Calculated properties

hybrid DFT (HSE06) run on W2Ru5Cu (Amm2) finished: average DOS within approximately ±0.4 eV of the Fermi level = 0.531 states/eV per atom
HISS run on Ti5Ta (P-62m), Hf substituting for Ta, 1 in 6 finished: average DOS within approximately ±0.4 eV of the Fermi level = 0.849 states/eV per atom
vdW-DF2 run on W₃Si₅C₈ (Cm, no. 8), Al incorporated on the Si sublattice (AlSi) (site 5 of 5), 1 in every 10 substituted finished: average DOS within approximately ±0.4 eV of the Fermi level = 0.204 states/eV per atom
hybrid DFT (HSE06) run on LaCu3Ga4 (P4/mmm), neutral Ga-on-Cu antisite (8-fold site), 32-atom cell finished: average DOS within approximately ±0.4 eV of the Fermi level = 0.382 states/eV per atom
r2SCAN-L run on Ni₄Re (I4/m, no. 87) finished: average DOS within approximately ±0.4 eV of the Fermi level = 0.890 states/eV per atom
hybrid DFT (HSE06) run on B8 aluminum arsenide, Si incorporated on the Al sublattice (SiAl), 1 in every 18 substituted finished: average DOS within approximately ±0.4 eV of the Fermi level = 0.131 states/eV per atom
PBEsol+D3(BJ) run on Ag2Zn3Al2 (C2/m) finished: average DOS within approximately ±0.4 eV of the Fermi level = 0.316 states/eV per atom
M11-L run on NiLiH₃ (Pm-3m, no. 221) finished: average DOS within approximately ±0.4 eV of the Fermi level = 0.171 states/eV per atom
vdW-DF-cx run on Al₆CuNiPt₂ (P3m1, no. 156) finished: average DOS within approximately ±0.4 eV of the Fermi level = 0.211 states/eV per atom
DFT-LDA run on copper germanium telluride (Cm, no. 8) finished: average DOS within approximately ±0.4 eV of the Fermi level = 0.234 states/eV per atom
rev-vdW-DF2 run on Sr2MgZn (R3m) finished: average DOS within approximately ±0.4 eV of the Fermi level = 0.906 states/eV per atom
hybrid DFT (HSE06) run on Sn₄NbTa (I4/mcm, no. 140) finished: average DOS within approximately ±0.4 eV of the Fermi level = 0.439 states/eV per atom
DFT (PBEsol) run on GaIr₂Sr₂Ge (P4mm, no. 99) finished: average DOS within approximately ±0.4 eV of the Fermi level = 0.491 states/eV per atom
DFT-LDA run on Ti₃SiC (Cmcm, no. 63), Zr incorporated on the Ti sublattice (ZrTi) (14-fold site), 1 in every 18 substituted finished: average DOS within approximately ±0.4 eV of the Fermi level = 0.609 states/eV per atom
rVV10 run on Pt₅S₄Se₃Te₃ (P1, no. 1) finished: average DOS within approximately ±0.4 eV of the Fermi level = 0.293 states/eV per atom
vdW-DF3-opt2 run on AuMgBa (P-6m2, no. 187), K incorporated on the Ba sublattice (KBa), 1 in every 8 substituted finished: average DOS within approximately ±0.4 eV of the Fermi level = 0.709 states/eV per atom
optB88-vdW run on RhIr₁₃Ti₂ (Cm, no. 8), near configuration finished: average DOS within approximately ±0.4 eV of the Fermi level = 0.769 states/eV per atom
BEEF-vdW run on Ag₂CaSr₂ (P4/mbm, no. 127), neutral Ca monovacancy (VCa), calculated in a cell of 30 atoms finished: average DOS within approximately ±0.4 eV of the Fermi level = 0.674 states/eV per atom
SOGGA11 run on Al₆PtY₂Ge₄ (R-3m, no. 166), neutral Pt monovacancy (VPt), calculated in a cell of 52 atoms finished: average DOS within approximately ±0.4 eV of the Fermi level = 0.251 states/eV per atom
hybrid DFT (HSE06) run on Cr₃Ge (Pm-3n, no. 223), Ni incorporated on the Cr sublattice (NiCr), 1 in every 24 substituted finished: average DOS within approximately ±0.4 eV of the Fermi level = 0.545 states/eV per atom
DFT (r2SCAN) run on Sr2Ir4ZnSn3 (P-4m2), neutral Sn vacancy (4-fold site), 30-atom cell finished: average DOS within approximately ±0.4 eV of the Fermi level = 0.487 states/eV per atom
hybrid DFT (HSE06) run on Nb4ZnSi (P4/mcc) finished: average DOS within approximately ±0.4 eV of the Fermi level = 0.538 states/eV per atom
hybrid DFT (HSE06) run on CaMnRhP2 (I-4m2) finished: average DOS within approximately ±0.4 eV of the Fermi level = 0.292 states/eV per atom
DFT (PBEsol) run on Al₅Mo (R-3c, no. 167), Mg incorporated on the Mo sublattice (MgMo), 1 in every 8 substituted finished: average DOS within approximately ±0.4 eV of the Fermi level = 0.311 states/eV per atom
DFT (r2SCAN) run on CsTe2O6 (Fd-3m), neutral Te interstitial, 36-atom cell finished: average DOS within approximately ±0.4 eV of the Fermi level = 0.001 states/eV per atom
optB88-vdW run on D022 Pd₃Nb, W incorporated on the Nb sublattice (WNb), 1 in every 9 substituted finished: average DOS within approximately ±0.4 eV of the Fermi level = 0.528 states/eV per atom
r2SCAN+SOC run on Rh₆Ti₉Ta (Cm, no. 8), large pair separation finished: average DOS within approximately ±0.4 eV of the Fermi level = 0.806 states/eV per atom
DFT (r2SCAN) run on PdCuIn2Sn4 (P2/m) finished: average DOS within approximately ±0.4 eV of the Fermi level = 0.437 states/eV per atom
HSEsol run on Nb4WCr3N4 (P4mm), neutral Cr vacancy (site 3 of 3), 48-atom cell finished: average DOS within approximately ±0.4 eV of the Fermi level = 0.271 states/eV per atom
rev-vdW-DF2 run on MgPtPdAg (Pmmm) finished: average DOS within approximately ±0.4 eV of the Fermi level = 0.420 states/eV per atom
SG4 run on NiV (Cmmm, no. 65) finished: average DOS within approximately ±0.4 eV of the Fermi level = 1.271 states/eV per atom
DFT (PBEsol) run on In₂Y₆O (Fm-3m, no. 225), Si incorporated on the In sublattice (SiIn), 1 in every 8 substituted finished: average DOS within approximately ±0.4 eV of the Fermi level = 0.890 states/eV per atom